{"compound": "Ga4Al5Sb9", "space_group": "C2, no. 5", "system": "interstitial H (H_i)", "method": "the study of a defect (r2SCAN+rVV10, against HSE06's band edges)", "formation energy of the defect with the Fermi level at mid-gap, under growth conditions that favour it [eV]": 1.62}